PdCaO2 (No. 12)
functional: DD-RSH-CAM with spin-orbit coupling
calculated lowest direct band-to-band transition energy minus band gap in DD-RSH-CAM: 0.94 eV